crystal; space group; case; functional; remark; result
germanium(IV) oxide; C2/m; +1% axial strain along [001] at fixed cross-section; HSE06 hybrid DFT; doubtful; hole mass (harmonic mean over directions) 3.218 m_e
BaSrRhH5; Imm2; uniaxial [100] strain of -1.2%; r2SCAN meta-GGA; doubtful; hole mass (harmonic mean over directions) 1.876 m_e
aluminum orthoniobate; P2/c; -; TPSS; doubtful; hole mass (harmonic mean over directions) 2.005 m_e
tungstia; P-421m; under biaxial strain of +0.5% in the (110) plane; LAK; doubtful; hole mass (harmonic mean over directions) 1.680 m_e
SbNS2Cl6; Immm; -; rev-vdW-DF2; -; hole mass (harmonic mean over directions) 1.276 m_e
ordered TiI2.5Br0.5; Cm; -; r2SCAN+rVV10; doubtful; hole mass (harmonic mean over directions) 4.199 m_e
ordered Hf0.5Zr0.5S1.75Se0.25; P3m1; +2% axial strain along [0001] at fixed cross-section; r2SCAN+D3(BJ); -; "hole mass (harmonic mean over directions) 0.332 m_e; energy relative to the unstrained cell 0.798 meV/atom; uniaxial stress, positive in tension 0.648 GPa"
BaSc4O7; Pmmn; -; r2SCAN meta-GGA; doubtful; hole mass (harmonic mean over directions) 3.231 m_e